Calculated properties

## lithium iodate (LiIO₃) (Pna2₁)
DFT-r2SCAN results
calculated least direct gap with spin-orbit coupling: 4.22 eV

## Rb₂Am₃O₆ (C2/m)
DFT-r2SCAN results
field gradient Vzz (Rb): -7.96 ×10²¹ V/m²
field gradient's asymmetry (Rb): 0.02
quadrupole coupling size (Rb): 25.7 MHz
highest NQR line (Rb): 12.8 MHz

## SrZnO2 (P3121)
DFT-r2SCAN results
electron density of states mass: 0.38 m_e
effective density of conduction states at 300 K: 5.9e+18 per cm³
distance to the next conduction band: 2.55 eV
hole mass: 4.8 m_e
hole density of states mass: 6.0 m_e
effective density of valence states at 300 K: 3.7e+20 per cm³

## yttrium selenite (Y₂(SeO₃)₃) (P6₃/m)
DFT-r2SCAN results
bulk modulus: 12 GPa

## SrPb₃F₈ (I4/mmm)
DFT-r2SCAN results
distance to the next valence band: 0.00 eV

## Eu₄P₂I₃ (P3̄m1)
r²SCAN+rVV10 results
site moments (P): -0.14 μB

## ordered Zr₀.₅Ti₀.₅ (Pmma)
DFT-r2SCAN results
quadrupole coupling size (Ti): 9.85 MHz
highest NQR line (Ti): 2.11 MHz

## ZrTiBi (I4/mmm)
DFT-r2SCAN results
formation energy: -0.36 eV per atom

## ZrCu₆Si₂ (P4/mmm)
DFT-r2SCAN results
states at the Fermi level: 0.35 per eV per atom

## Cs₂PbCo₃F₁₂ (P1̄)
r²SCAN+U results
energy above hull: 11 meV/atom
density: 4.97 g/cm³
formation energy with spin-orbit coupling: -2.490 eV/atom

## Zn₂NiIrO₆ (P2₁/c)
r²SCAN+U results
nearest neighbours (Ir–O): 1.91 Å
nearest neighbours (Ni–O): 1.99 Å
nearest neighbours (Zn–O): 1.99 Å

## RbPb₂NpBr₈ (P2/m)
r²SCAN+rVV10 results
nearest neighbours (Np–Br): 2.88 Å
nearest neighbours (Pb–Br): 2.95 Å
nearest neighbours (Rb–Br): 3.29 Å

## ZnVO₃F (P2₁/m)
DFT-r2SCAN results
nearest neighbours (V–O): 1.62 Å
nearest neighbours (Zn–O): 1.97 Å
nearest neighbours (Zn–F): 2.07 Å

## La₃Ga₄Si₂ (C2/m)
DFT-r2SCAN results
reflectance (450 nm): 42 %
reflectance (550 nm): 46 %
reflectance (633 nm): 55 %
reflectance (650 nm): 57 %

## palladium silicide (Pd₂Si) (Pnma)
DFT-r2SCAN results
elastic constant (C44): 66.4 GPa
elastic constant (C55): 25.1 GPa
elastic constant (C66): 100 GPa

## C₁₅H₁₀F₂O (P1̄)
r²SCAN+rVV10 shifted to the HSE06 gap results
onset of direct absorption at 1 per μm: 3.29 eV
calculated onset above band gap: 0.48 eV
onset of direct absorption at 10 per μm: 3.35 eV
direct absorption at 589 nm: 0.00 per μm
efficiency of an ideal solar cell 0.5 μm thick by direct absorption: 2.7 %

## RuIr₂ (P3̄m1)
DFT-r2SCAN results
formation energy: -0.02 eV per atom

## MgAu₂(SO₄)₄ (Fdd2)
DFT-r2SCAN results
electron effective mass: 12.00 electron masses

## GdZn3As3 (P63/mmc)
DFT-r2SCAN results
formation energy: -0.67 eV per atom

## Ta3V2B6 (Cmmm)
DFT-r2SCAN results
bulk modulus: 298 GPa

## KAlP₂S₇ (C2)
DFT-HSE06 results
calculated least direct gap: 3.70 eV
calculated band gap with spin-orbit coupling: 3.67 eV

## HfTiMnFe (P4mm)
DFT-r2SCAN results
mean interband ε2 from 800 to 2500 nm: 24

## TaMoIr₂ (P4/mmm)
DFT-r2SCAN results
interband ε2 (3 eV): 26
interband ε2 (5 eV): 15

## MgNiGa₆ (R3̄m)
DFT-r2SCAN results
formation energy: -0.07 eV per atom

## LiPoO₂Br (P2₁/m)
DFT-r2SCAN results
field gradient Vzz (Br): -6.46 ×10²¹ V/m²
field gradient's asymmetry (Br): 0.78
quadrupole coupling size (Br): 48.2 MHz
highest NQR line (Br): 26.5 MHz

## YAu₇Zn₅ (Imm2)
DFT-r2SCAN results
unscreened plasma energy of free electrons: 5.06 eV
least unscreened plasma energy over polarisations: 4.86 eV
plasmonic quality −ε1/ε2 at 633 nm: 0.98
sunlight absorbed by an opaque piece: 26 %
daylight through a 10 nm film: 25 %
width of hyperbolic range: 0.00 eV

## CuCr₂O₅ (C2/c)
r²SCAN+U results
magnetisation: 0.44 T

## monoclinic gadolinium molybdate
DFT-r2SCAN results
electrons per atom (filled shells, O 2p): 4.7
band centre from the valence band top (filled shells, O 2p): -2.02 eV

## Ca5Ge3H (I4/mcm)
DFT-r2SCAN results
mean Bader charge (Ca): 1.35 e
mean Bader charge (Ge): -1.98 e
mean Bader charge (H): -0.82 e

## Sr8Sb4OF2 (I4/mmm)
r²SCAN+rVV10 results
electrons per atom (filled shells, F 2p): 5.8
band centre from the valence band top (filled shells, F 2p): -7.07 eV

## filled skutterudite NdOs₄As₁₂
DFT-r2SCAN results
reflectance (450 nm): 46 %
reflectance (550 nm): 43 %
reflectance (633 nm): 44 %
reflectance (650 nm): 44 %

## K₂TlCdCl₅ (Immm)
r²SCAN+rVV10 shifted to the HSE06 gap results
refractive index at 589 nm (along a): 1.78
refractive index at 589 nm (along b): 1.76
refractive index at 589 nm (along c): 1.74